Q: What does HSE06 + one-dimensional multiphonon theory give for the point defect C_O in baddeleyite-type HfO₂ (on the O site with 3 Hf neighbours at a mean 2.08 Å, net spin 1 μB at charge +1 and 0 μB at charge 0, in a metastable form at charge 0) (remark: it has rearranged away from the named sites; one charge is never the lowest (negative U); the carrier changes its orbital on the way; other routes probably dominate; depends on where the coupling is taken; such values missed their lab check badly, and real capture can be far faster)?
A: The direct multiphonon capture cross-section at 300 K (electron capture at charge +1) is 1.8e-18 cm², the direct multiphonon capture cross-section at 150 K (electron capture at charge +1) is 8.4e-19 cm², the direct multiphonon capture cross-section at 450 K (electron capture at charge +1) is 4.5e-18 cm², the direct multiphonon capture coefficient at 300 K (electron capture at charge +1) is 1.7e-11 cm³/s and the activation energy of the capture cross-section near 300 K (electron capture at charge +1) is 0.05 eV.

Q: What does HISS + one-dimensional multiphonon theory with HSE06 coupling give for the point defect Hf_Al in α-Al₂O₃ in No. 167 (net spin 0 μB at charge +1 and 1 μB at charge 0) (remark: such values missed their lab check badly, and real capture can be far faster)?
A: The direct multiphonon capture cross-section at 300 K (electron capture at charge +1) is 4e-15 cm².